Simulation summary

| compound | space group | case | method | lattice strain Δd/d_0 of the (110) planes [%] |
|---|---|---|---|---|
| Ba2ZrTiO6 | P4/mmm | -1% (110) biaxial strain | PBE | 0.648 |